At the GGA-PBEsol level, Hg2Ge2SeS in P21/m (2 + 2 superlattice) shows an average distance from S to its 4 nearest neighbors of 2.606 Å.